Computed values

We ran PBEsol on rescaled r²SCAN geometries on an unsupported 1.48-nm-thick nanosheet with (011̄2) faces, made of Pt₂Al₃ (P3̄m1, #164) (21 atomic layers, 300 K, current along [01-1-1]) (remark: not checked against measurements) and found that its ballistic conductance per width is 5.88 G₀/nm, its ballistic conductance per cross-sectional area is 0.308 ×10¹⁵ S/m², its ratio to the bulk's ballistic conductance per area is 0.690 and its ratio to the bulk's conductivity (at the same constant relaxation time) is 0.362. When an unsupported 1.88-nm-thick nanosheet with (101) faces, made of Os₂Al₃ (I4/mmm, #139) (31 atomic layers, both faces Al-terminated and cut 0.59 Å above the next Al layer, 300 K, current along [1-1-1]) is calculated with RPBE on rescaled r²SCAN geometries (remark: not checked against measurements; functionals differ widely on its moments), the ballistic conductance per width (Fermi level shifted by -0.2 eV) is 6.39 G₀/nm, the ballistic conductance per width (Fermi level shifted by -0.1 eV) is 6.01 G₀/nm, the ballistic conductance per width (Fermi level shifted by +0.1 eV) is 4.86 G₀/nm and the ballistic conductance per width (Fermi level shifted by +0.2 eV) is 4.47 G₀/nm. We ran PBEsol on rescaled r²SCAN geometries on an unsupported 1.3-nm-thick nanosheet with (110) faces, made of Al₃Sc (Pm3̄m, #221) (9 atomic layers, both faces Al-terminated, with 4.2 H atoms/nm² adsorbed in an ordered layer on the top face, 300 K, current along [001]) (remark: not checked against measurements) and found that its ballistic conductance per width is 9.74 G₀/nm, its ballistic conductance per cross-sectional area is 0.582 ×10¹⁵ S/m², its ratio to the bulk's ballistic conductance per area is 0.996, its ratio to the bulk's conductivity (at the same constant relaxation time) is 0.681 and its ratio to the clean film's ballistic conductance (along the same crystal direction) is 0.932. We ran PBEsol + non-self-consistent spin-orbit coupling on rescaled r²SCAN geometries on an unsupported 3.12-nm-thick nanosheet with (001) faces, made of WSi₂ (I4/mmm, #139) (24 atomic layers, both faces Si-terminated and cut 1.29 Å above the next W layer, 300 K, current along [110]) (remark: not checked against measurements) and found that its ballistic conductance per width (Fermi level shifted by -0.2 eV) is 10.3 G₀/nm, its ballistic conductance per width (Fermi level shifted by -0.1 eV) is 7.70 G₀/nm, its ballistic conductance per width (Fermi level shifted by +0.1 eV) is 9.77 G₀/nm and its ballistic conductance per width (Fermi level shifted by +0.2 eV) is 11.2 G₀/nm.